Calculated properties

[PET-OMat-S (machine-learned potential)] TaWSi4 [Cmmm], (100) surface, 4.6 Å film: surface energy per unit area = 1.87 J/m²
[MACE-MPA-0 (machine-learned potential)] chromium titanium hafnium nitride CrTiHfN3 [#44], V_{Cr}^{×} center, 30-atom host supercell, chemical potentials taken from the elemental phases: defect formation energy = -0.20 eV